According to transition-state theory on r2SCAN+rVV10, the etch step (*O)2Si(OH)2 + H2O(g) + H2O(g) → (*O)Si(OH)3 + *OH + H2O(g) (H2O breaking the Si-O back bond, with a second H2O as the proton's relay) on α-quartz SiO2(0001) with a geminal silanol density of 9.7 nm⁻² (simulation cell of 1.44 nm²) (remark: this method missed its lab check on barriers) has a log10 of the rate constant in s⁻¹ for reaction from the adsorbed state at 25 °C of -21.4, a log10 of the rate constant in s⁻¹ for reaction from the adsorbed state at 250 °C of -7.2 and a log10 of the rate constant in s⁻¹ for reaction from the adsorbed state at 600 °C of 0.3.
According to transition-state theory on HSE06-D3(BJ)//r2SCAN+rVV10, the reaction SiH3Cl(g) → SiH2Cl* + H* (dissociative adsorption) at the two atoms of the upper terrace's last dimer (bare Si and bare Si) on clean Si(001)-(2×1) with rebonded SB steps (A = 4.73 nm² per surface cell) (remark: r2SCAN+rVV10 missed its lab check on barriers; the steps were kept buckled, though a level form with spins is lower in some methods) has a log10 of the rate constant in s⁻¹ from the adsorbed state at 800 °C of 10.8 and a log10 of the rate constant in s⁻¹ from the adsorbed state at 1000 °C of 10.9.
At the transition-state theory on ωB97M-V//r2SCAN+rVV10 with a CCSD(T) cluster correction level, the reaction SiHCl(g) + H* → SiH2Cl* (insertion in a surface bond) at a surface Ge atom next to Si on H/Si(001)-(2×1) (A = 2.36 nm² per surface cell) (remark: not checked against measurements; a lower path may exist) shows a log10 of the rate constant in s⁻¹ from the adsorbed state at 800 °C of 11.0 and a log10 of the rate constant in s⁻¹ from the adsorbed state at 1000 °C of 11.3.